{"formula": "OC(O)CHCO adsorbate on Pt(111)", "xc": "rev-vdW-DF2", "closest C(ads)–Pt(surf) contact [Å]": 2.02, "closest O(ads)–Pt(surf) contact [Å]": 2.04, "d_max(O-C) within the adsorbate [Å]": 1.32, "maximum C–C bond distance in the adsorbate [Å]": 1.53, "C–H bond distance in the adsorbate [Å]": 1.10}